* Al2TaSbO8 (Cm, no. 8): GGA-PBEsol Θ_D (elastic) 541.9 K
* Al2SiO5 (Cmcm): SCAN (remark: doubtful: it includes the strain energy of another functional's geometry) formation energy per atom -3.20 eV per atom; vs lab value: Al2SiO5 (sillimanite, Pnma): formation enthalpy -2586.1 kJ/mol (298 K, assessed for consistency with phase equilibria)
* Na4RuPtSb4 (C2/m, no. 12), +1.5% uniaxial deformation along [010]: GGA-PBE density of states within about 0.2 eV of the Fermi energy 0.401 states/eV per atom, total energy per atom referenced to zero strain 0.727 meV per atom, tension-positive uniaxial stress 0.696 GPa
* Y2ZrO5 (Pnma): GGA-PBEsol a 10.59 Å, unit cell dimension b 3.702 Å, c 11.43 Å, theoretical density 5.175 g/cm³, mean nearest-neighbour (NN) spacing 2.114 Å, minimum first-shell distance around O 1.957 Å
* rock-salt ZrN (Fm-3m): r²SCAN density of states within about 0.2 eV of the Fermi energy 0.325 states/eV per atom, Fermi velocity averaged over the Fermi surface 10.46 10⁵ m/s
* CrI3, 2D sheet, under an in-plane biaxial strain of +0.75%: GGA-PBE EA 4.19 eV
* ordered GeZr0.5Ti0.5O4 (Pmm2, no. 25): GGA-PBEsol formation energy per atom -2.33 eV per atom
* OsPb (P213, no. 198): PET-MAD-S 1.6 (machine-learned potential) bulk modulus K 132 GPa
* monoclinic GaAlO3 (C2/m, no. 12), biaxially strained by -2% in the (001) plane: GGA-PBEsol m_h* (harmonic average over directions) 2.761 mₑ, total energy per atom referenced to zero strain 9.500 meV per atom, mean in-plane stress σ_∥ (positive = tensile) -7.204 GPa
* Sn2S3Te (P3m1): optB86b-vdW density of states within about 0.2 eV of the Fermi energy 0.238 states/eV per atom
* Cr4AlS8 (F-43m, no. 216): PET-OMat-S (machine-learned potential) (remark: without LO-TO splitting) top zone-centre optical mode 487 cm⁻¹
* PbSiGe2 (P-4m2, no. 115), in the SnSiGe2 lattice: revPBE calculated bandgap energy 0.00 eV